Simulation summary

Ru$_2$Ba$_2$P$_2$N (C2/m) / r²SCAN / elastic constant (C11): 195 GPa / elastic constant (C12): 51.0 GPa / elastic constant (C13): 48.4 GPa / elastic constant (C22): 141 GPa / elastic constant (C23): 61.0 GPa / elastic constant (C33): 113 GPa